Simulation summary

r2SCAN predicts that Cl at C's lattice site in an m-HfO2(001) stack between Ti3AlC(001) electrodes (located in the electrode at a distance of 0.8 Å from interface #1, CN = 6 (Ti), areal concentration 7.5×10¹³ cm⁻²) (remark: one site in one model; the defect moves or rebonds away from this site) has a length of the shortest bond formed by the Cl atom, with Ti of 2.31 Å.